DFT results

At the LAK on r²SCAN geometries level, an O atom (bonded to 2 Ga and 1 Zn; 3.15 Å from the defect) at an O vacancy (charge 0; the missing O was bonded to 1 In and 2 Zn; nearest metals Zn at 1.7 Å, Zn at 1.7 Å, In at 2.5 Å, Ga at 3.6 Å and Zn at 3.6 Å) in a-InGaZnO4 cooled at a rate of 270 × 10¹² K/s (remark: such values missed their lab check; a learned potential made the glass) shows a ¹⁷O C_Q of 4.64 MHz.
At the r²SCAN level, an O atom (of a hydroxyl; neighbours Ga at 1.98 Å (which has 3 O), In at 2.28 Å (5 O), In at 2.30 Å (6 O); H at 1.009 Å; 1.01 Å from the defect) at interstitial H (charge -1; as a hydroxyl; nearest metals Ga at 2.4 Å, In at 2.7 Å, In at 2.8 Å, In at 2.8 Å and In at 3.2 Å) in a-InGaO (In:Ga = 2:1) (remark: such values missed their lab check; a learned potential made the glass; it may ionize in a larger cell; metals trap two of the electrons, and in HSE06 such forms are almost never as stable as charge +1; the sign means little, as η is near 1) shows a ¹⁷O C_Q of 4.24 MHz and an electric-field-gradient (EFG) asymmetry η of 0.80.
According to LAK on r²SCAN geometries, an O atom (bonded to 3 In; 3.30 Å from the defect) at interstitial H (charge -1; as a hydroxyl; nearest metals In at 2.7 Å, In at 2.8 Å, In at 2.9 Å, Ga at 2.9 Å and Zn at 3.1 Å) in amorphous oxide with a metal composition of In:Ga:Zn = 3:1:1 (remark: such values missed their lab check; a learned potential made the glass; it may ionize in a larger cell; metals trap two of the electrons, and in HSE06 such forms are almost never as stable as charge +1; includes a lasting rearrangement of the glass) has a ¹⁷O C_Q of 1.82 MHz.
According to LAK on r²SCAN geometries, an O atom (bonded to 4 In at 2.08 to 2.28 Å) in amorphous In-Zn oxide (In:Zn = 2:1) (defect-free, quenched sample 2) (remark: such values missed their lab check; a learned potential made the glass) has a ¹⁷O C_Q of 2.89 MHz.